Calculated properties

SevenNet-l3i5 (machine-learned potential) predicts that SrCu3InO4 [Ama2] has a lowest zone-centre optic mode frequency (negative when imaginary) of -82.45 cm-1.

LDA gives hexagonal Hf1 N1 [P-62m] (+3% biaxial strain in the (0001) plane) an electronic DOS in a window of about ±0.2 eV centered on the Fermi energy of 0.636 states/eV per atom.

PBEsol gives Zr5Cd2C3 [R-3m] an average volume per atom of 16.8 Å³ per atom.

PET-OMat-S (machine-learned potential) predicts that alpha-SrSiO3 [C2/c] (+2.4% uniaxial strain along [010], other dimensions held) has a strain energy Es of 2.731 meV atom⁻¹ and an axial stress under uniaxial loading (tensile positive) of 2.313 GPa.

PET-OMat-S (machine-learned potential) predicts that monoclinic Ge3 Zn2 [C2/m] has a ΔEf of 0.20 eV/atom.

r2SCAN+rVV10+SOC predicts that orthorhombic Br1 O1 Sc1 [Pmmn] has a calculated minimum direct band gap of 3.744 eV.

SevenNet-0 (machine-learned potential) gives rhombohedral Co3 Cu1 Nb2 [R-3m] a bulk modulus B of 209 GPa.

HSE06 gives TaW2Cu [Fm-3m] an electronic DOS in a window of about ±0.2 eV centered on the Fermi energy of 0.482 states/eV per atom.

PBEsol gives hexagonal Ag6 Ga1 Zn1 [P-6m2] (at 6 GPa) an average volume per atom of 15.4 Å³ per atom.

HSE06+D3(BJ) gives C6H8Cl6Cu2N4 [P-1] (remark: not the ground state) a maximum atom-resolved spin moment of 0.637 Bohr magnetons.

AM05 gives monoclinic In3 Pt7 [C2/m] (-1.6% uniaxial strain along [010]) a calculated VBM–CBM gap of 0.00 eV.

SevenNet-0+D3(BJ) (machine-learned potential) predicts that monoclinic F1 Ga1 Se1 [C2/m] has an average volume per atom of 20.2 Å³ per atom.

r2SCAN+D3(BJ) predicts that triclinic C5H13N3O3 [P-1] (+1% biaxial strain in the (001) plane) (remark: doubtful) has a me* of 6.84 m_0.

HISS gives monoclinic Au6 Ba2 Mg1 Tl5 [Pm] an electronic DOS in a window of about ±0.4 eV centered on the Fermi energy of 0.355 states/eV per atom.

DD-RSH-CAM gives tetragonal As1 B2 P1 [I-42d] a calculated VBM–CBM gap of 1.86 eV.

r2SCAN predicts that orthorhombic Ir2 Ta1 [Cmmm] has an electronic DOS in a window of about ±0.2 eV centered on the Fermi energy of 0.434 states/eV per atom.

r2SCAN gives tetragonal Ir1 Mn1 Ni1 Ti1 [P4_2/mmc] (on the lattice of TiMnIrRu) a net magnetic moment μ of 1.05 μ_B/atom.

rVV10 predicts that triclinic C7H7FO4 [P-1] (remark: without LO-TO splitting) has a maximum zone-center phonon frequency (no LO-TO splitting) of 3457 cm-1.

r2SCAN predicts that orthorhombic Ca1 O6 Pd2 Sr1 [Amm2] (-2.4% uniaxial strain along [010]) (remark: doubtful) has a me* of 1.42 m_0.

TASK gives cubic Ni3 W1 [Pm-3n] a calculated VBM–CBM gap of 0.00 eV.

r2SCAN+D3(BJ) predicts that tetragonal S2 Ti1 [P4_2/nmc] has a bulk modulus B of 24 GPa. In the lab, S2 Ti1 (P-3m1) shows a bulk modulus of 45.9 GPa.

r2SCAN gives rhombohedral Al3 In5 N4 Sb4 [R3m] an average volume per atom of 21.1 Å³ per atom.

PBEsol gives BaCaPb4 [Pnma] (+3% biaxial strain in the (010) plane) (remark: doubtful) a strain energy Es of 11.33 meV atom⁻¹.

HSE06+D3 predicts that C6Br6 [P21/c] (on the lattice of C6I6) (remark: doubtful) has a reciprocal of the direction-averaged inverse hole effective mass of 3.476 m_0.